With r2SCAN, we obtain for InSe₃ in #1 a r2SCAN-calculated ε_inf of 7.16.